First-principles data

Formula; Symmetry; System; Functional; Theoretical band gap [eV]
K3SbS4; R3c; -; DFT (PBE); 2.14
AgCuAu2Sn2; Cmcm; -; DFT (r2SCAN); 0.00
SnSiO4; C2; uniaxially strained by -3% along [001]; DFT (PBE); 2.91
Sn4S6TeSe; Pm; -; PBE+D3(BJ); 0.00